Computed values

| crystal | space group | system | observed | theory | remark | result |
|---|---|---|---|---|---|---|
| In2GaAlAs4 | Cm | (010) surface, 6.2 Å film | - | PBEsol | - | electron affinity χ 4.75 eV |
| orthorhombic ordered W0.5Mo0.5N (100) | No. 44 | 4.3 Å thick film | - | optB88-vdW | - | average DOS within approximately ±0.2 eV of the Fermi level 0.680 states/eV per atom |
| Hf2ZrTiO8 | I-42m | neutral O vacancy (3-fold site), 24-atom cell | - | r2SCAN | - | mean radial shift ⟨Δr⟩ of the defect's first neighbours (negative if inward) -0.029 Å; largest displacement of a host atom 0.228 Å |
| monoclinic Be2Na2O3 (001) | No. 14 | 4.9 Å thick film | - | PBEsol | - | valence band maximum below the vacuum level 4.73 eV |
| tetragonal ordered Ge0.25Si0.75O2 | No. 81 | Si-site B (B_Si) (site 2 of 2), substitution level 1/6 | - | PBE | - | cell spin magnetic moment 1 μB; maximum local spin moment 0.146 μB |
| HgGeCl6 | - | two-dimensional crystal | - | PBE+D3 | - | electron affinity χ 4.92 eV |
| trigonal CdMgSSe | No. 156 | Mg-site Cu (Cu_Mg), substitution level 1/9 | - | SevenNet-0 (machine-learned potential) | - | energy of substitution 2.65 eV |
| tetragonal ordered CsCl0.5Br0.5 | No. 123 | Br-site S (S_Br), +1.2% biaxial strain in the (001) plane, 1/8 doping | - | PBEsol | - | calculated widest DOS gap near the Fermi level EF 3.715 eV; calculated gap between the highest occupied and lowest unoccupied levels 0.000 eV |
| rhombohedral yttrium monoaluminate | No. 155 | neutral Y vacancy defect (Vac_Y), 40-site supercell, all Δμ = 0 relative to the elemental phases | - | LDA | doubtful: it includes the strain energy of another functional's geometry | formation enthalpy 11.81 eV |
| tetragonal V2LuYO8 | No. 119 | - | - | PBE | - | hole effective mass mh* harmonically averaged over directions 4.243 mₑ; modulus of rigidity (Hill average) 51.43 GPa; Young's modulus (Voigt–Reuss–Hill average) 136.6 GPa; elastic tensor component C11 236.3 GPa; elastic tensor component C12 49.11 GPa |
| monoclinic Mo2WS3Se3 | No. 8 | two-dimensional crystal, 1-layer slab | - | LDA | - | CBM effective mass 0.55 mₑ |
| AlGaNP | P3m1 | - | - | PET-OMAD-S (machine-learned potential) | doubtful: the cell and its end members may not have kept one structure | ΔE_mix vs. P3m1 Al2NP and P3m1 Ga2NP 56.83 meV atom⁻¹ |
| rhombohedral Al3Cu2 | No. 166 | Cu-site Au (Au_Cu), 25% Au substitution | - | LAK | - | average DOS within approximately ±0.4 eV of the Fermi level 0.275 states/eV per atom |
| monoclinic ordered Mo0.5W0.5S2 | No. 8 | - | - | GLLB-SC | - | hole effective mass mh* harmonically averaged over directions 0.682 mₑ |
| cubic CdNa2Si (110) | No. 216 | 12.3 Å thick film | - | MACE-MPA-0 (machine-learned potential) | - | surface energy per unit area 0.31 J m-2 |
| zinc blende ZnO | - | - | band gap = 3.27 eV (zinc blende) | PBE0@PBE | - | calculated direct band gap 3.161 eV |
| monoclinic Zn2HgCdSe4 | No. 6 | - | - | PBEsol | - | calculated density 6.234 g cm⁻³; nearest-neighbor distance averaged over all atoms 2.490 Å; unit-cell parameter a 7.159 Å; length of lattice vector b 4.142 Å; length of lattice vector c 7.228 Å; ∠(a, c) of the conventional cell 109.2 degrees |
| t-tellurium | - | - | band gap = 0.32 eV (298 K) | HSE06 | - | calculated VBM–CBM gap 0.82 eV |
| L12 Zn3Ti (111) | No. 221 | 6.7 Å thick film | - | PBE | doubtful: it includes the strain energy of another functional's geometry | surface energy per unit area 1.42 J m-2 |
| Au | Fm-3m | neutral H interstitial, 27-atom cell, from the pure elements | - | PBE | doubtful: it includes the strain energy of another functional's geometry | formation enthalpy 0.90 eV |
| orthorhombic ordered Sr0.5Ca0.5H2 (100) | No. 31 | 5.6 Å thick film | - | optB88-vdW | doubtful: it includes the strain energy of another functional's geometry | surface energy per unit area 0.76 J m-2 |
| orthorhombic CdZn3Se2STe | No. 25 | - | - | PET-MAD-S 1.6 (machine-learned potential) | - | formation enthalpy -0.79 eV per atom |
| trigonal lanthanum lutetium oxide (11-20) | No. 156 | 5.6 Å thick film | - | PBE | - | electron affinity χ 1.50 eV |
| orthorhombic Zn2HgSeTe2 | No. 44 | - | - | Stillinger-Weber (force field) | - | min. optical phonon freq. at Γ (imag. as negative) 54.90 cm⁻¹ |
| tetragonal Ti2PbSrO6 | No. 121 | - | - | LDA | doubtful | hole effective mass mh* harmonically averaged over directions 1.000 mₑ |
| Al5As2Sb3 | I-4m2 | (100) surface, 8.5 Å film | - | PBE | - | electron affinity χ 4.18 eV |
| monoclinic Hg3Cd3SeS2Te3 | No. 8 | - | - | PET-OMat-S (machine-learned potential) | - | polycrystalline transverse sound velocity 1.395 km s⁻¹; Debye temperature ΘD from the average sound velocity 146.8 K |
| hexagonal tungsten mononitride (10-10) | No. 186 | 7.5 Å thick film | WN (phase not stated): work function = 5 eV | PBE | - | work function Φ 4.37 eV |
| MnNiAl2 | P4/mmm | (110) surface, 9.9 Å film | - | PBE | - | average DOS within approximately ±0.2 eV of the Fermi level 0.564 states/eV per atom; degree of spin polarisation around EF -22.62 %; maximum local spin moment 2.914 μB |
| tetragonal PtCoSi4 (101) | No. 123 | 9.6 Å thick film | - | LDA | - | work function Φ 5.13 eV |
| D022 vanadium trialuminide | No. 139 | Al-site Si (Si_Al) (site 1 of 2), substitution level 1/27 | - | PET-MAD-S 1.6 (machine-learned potential) | - | energy of substitution 0.21 eV |
| monoclinic AlGaO3 (001) | No. 12 | 11.0 Å thick film | - | PET-OMAD-S (machine-learned potential) | - | surface energy per unit area 2.09 J m-2 |